Computed values

| crystal | space group | functional | result |
|---|---|---|---|
| Ca₆O₈Pt | #225 | DFT (r2SCAN) | bulk modulus B0 113 GPa |
| Au₃RhZn₄ | #123 | DFT (r2SCAN) | V/N 15.0 Å3/atom |
| Be₁₃Pr | #226 | DFT (r2SCAN) | smallest beryllium–beryllium separation d_min 2.15 angstrom; Pr–Be nearest-neighbor distance 3.05 angstrom |
| MoSc₅ | #8 | DFT (r2SCAN) | E_form 0.12 eV/atom |
| Fe₈Nb₃Zn | #160 | DFT (r2SCAN) | E_form -0.01 eV/atom |
| AuYZn | #62 | DFT (r2SCAN) | DOS at the Fermi level 0.61 per eV per atom |
| La3NiIn11 | P4/mmm | DFT (r2SCAN) | number of electrons in occupied 5s states per In atom 1.1; EF-referenced center of mass of the occupied In 5s partial DOS -5.32 eV; number of electrons in occupied 5p states per In atom 1.8; EF-referenced center of mass of the occupied In 5p partial DOS -2.75 eV |
| ScPd6Sn | P4/mmm | DFT (r2SCAN) | reflectivity (450 nm) 62 %; reflectivity (550 nm) 57 %; reflectivity (633 nm) 58 %; reflectivity (650 nm) 59 % |